## Be (P63/mmc)
DFT-PBEsol results
c-axis resistivity due to electron-phonon scattering at 300 K: 4.270 μΩ-cm
EPC constant λ: 0.164
observed: resistivity 3.57 μΩ cm (along c, 298 K), electron–phonon coupling constant 0.23 (by McMillan's formula, from measured Tc with mu* = 0.13)